[DFT-HSE06] zinc-blende GaP in F-43m, Cr on Ga's site (remark: this method missed its lab check): highest stable charge = 1 e
[DD-RSH-CAM] corundum-type Ga2O3, interstitial Na (remark: a lower state may be missing; this method missed its lab check): highest stable charge = 1 e, lowest stable charge = 0.00 e
[r2SCAN with HSE06 band edges] zinc blende AlP in F-43m, H-on-P substitution (remark: a further charge may be stable): highest stable charge = 2 e
[r2SCAN with HSE06 band edges] ZnSe, Na-on-Zn substitution (remark: a further charge may be stable; this method missed its lab check): highest stable charge = 0.00 e, lowest stable charge = -1 e
[DFT-HSE06] monoclinic ZrO2 in P21/c, interstitial Si (remark: a further charge may be stable; a lower state may be missing; this method missed its lab check): highest stable charge = 4 e, lowest stable charge = 0.00 e
[r2SCAN+rVV10 with HSE06 band edges] 2H-MoSe2 in P63/mmc, Nb-on-Mo substitution (remark: a further charge may be stable; this method missed its lab check): highest stable charge = 0.00 e, lowest stable charge = -1 e
[DFT-HSE06] tetragonal BaTiO3, Co-on-Ba substitution (remark: the perfect host is probably unstable at 0 K; a charge may not be stable; the carriers may be the host's own; this method missed its lab check): highest stable charge = 3 e
[r2SCAN with HSE06 band edges] InAl7N8 in Cm, interstitial B, an ordered alloy (remark: a lower state may be missing): highest stable charge = 3 e, lowest stable charge = -1 e